{"formula": "Li-Ga co-doped wurtzite ZnO with 25% Li and 25% Ga on the cation sites", "case": "cell and ions relaxed to zero stress, single Zn₂₄Li₁₂Ga₁₂O₄₈ SQS cell", "xc": "r²SCAN+rVV10", "remark": "not checked against measurements", "electromechanical coupling kt² [%]": 10.6}
{"formula": "the reaction BO* → B* + O* on Al-terminated RuAl(100)", "xc": "optB88-vdW//rev-vdW-DF2", "remark": "the same calculation in rev-vdW-DF2 missed its lab check", "activation barrier from the adsorbed reactant [eV]": 1.84}
{"formula": "single GeSe sheet adopting the SnS crystal structure", "case": "-4% equibiaxial strain, uniform 180° polarization switching, no cell relaxation", "xc": "DFT-r2SCAN", "remark": "not checked against measurements; the gap closes away from the polar form, so it's sensitive to the k-mesh", "switching barrier [meV per 4-atom cell]": 381.56}
{"formula": "cation-deficient wurtzite Zn₀.₆₇Mg₀.₃₃O with 4.17% of cation sites vacant to compensate Zr on 4.17% of cation sites", "case": "cell and ions relaxed to zero stress, single Zn₂₈Mg₁₆Zr₂O₄₈ SQS cell", "xc": "r²SCAN+rVV10", "effective coordination number of O": 3.8, "mean bond length of O [Å]": 1.974}
{"formula": "gaseous Pt(O2CH)2⁻", "case": "doublet, rearranged, anion of: bis(formato)platinum", "xc": "ωB97X-D3(BJ)", "zero-point energy [eV]": 1.264}
{"formula": "Zn segregated at the Σ5 (210)[001] symmetric tilt grain boundary in fcc Ir", "case": "energetically preferred site, 0.83 nm² of boundary area per solute atom", "xc": "DFT-r2SCAN", "shortest Zn-Ir distance from the solute [Å]": 2.41, "Bader charge of the Zn solute [e]": 0.60, "Voronoi volume of the Zn solute [Å³]": 15.1}
{"formula": "ZB InP", "case": "P interstitial (Pᵢ), charge +2, spin 1/2, about C3v symmetry, nucleus: In with 4 P at 2.53 to 2.75 Å, 5.04 Å from the atom with the most spin, mean of 3 alike", "xc": "DFT-HSE06", "remark": "this charge is never the stable one", "net spin on the atom (in its Voronoi cell) [electrons]": 0.007, "net s spin on the atom (in its PAW sphere) [electrons]": 0.001, "net p spin on the atom (in its PAW sphere) [electrons]": 0.003, "net d spin on the atom (in its PAW sphere) [electrons]": 0.001}
{"formula": "bare W(110)", "case": "reaction [C5H14NSi]* + SiH2I2 → I* + [C5H14NSi]SiH2I* at a full inhibitor layer of (dimethylamino)trimethylsilane (bound by SiMe3(NMe2) → SiC5H14N* + ½ H2; 2.0 per nm²), 1.48 nm² cell", "xc": "optB88-vdW//r²SCAN+rVV10", "remark": "not checked against measurements; a product has no bond to the surface, and might desorb; other bonds change too", "reaction energy (from the separated reactants to the adsorbed products) [eV]": -1.98}